stannite-type Cu2MgSnS4: theory against experiment

Band gap: calculated: an optimally tuned hybrid with spin-orbit coupling 1.62 eV; LDA+U 0.79 eV; mBJ 0.78 eV; r²SCAN 0.62 eV; mTASK 1.29 eV; HSE 1.51 eV; GGA-PBEsol 0.27 eV; vdW-DF3-opt2 0.17 eV; WC 0.33 eV; PBEsol0 2.11 eV; DD-RSH-CAM with spin-orbit coupling 2.08 eV; DD-r2SCANH with spin-orbit coupling 1.48 eV; r2SCANh 1.37 eV; MS1 0.58 eV | expt.: 1.6 eV